DFT results

The reaction Hf(NMe2)4 → Hf(NMe2)3* + NMe2* (Hf(NMe2)4 = tetrakis(dimethylamido)hafnium) at a full inhibitor layer of bis(dimethylamino)dimethylsilane (bound by SiMe2(NMe2)2 → SiC6H17N2* + ½ H2; 1.9 per nm²) on clean Ru(0001) surface (1.57 nm² surface unit cell) was studied in r²SCAN+rVV10 (remark: not checked against measurements; from a constrained structure, not a true saddle; the inhibitors move aside, over an unknown barrier), where its saddle-point energy relative to the isolated reactants equals 1.80 eV, its E_TS − E_IS, with the adsorbed state as initial state (IS) equals 2.54 eV and its inhibitor-induced shift in transition-state energy (inhibited minus uninhibited surface, each at its best site) equals 5.00 eV.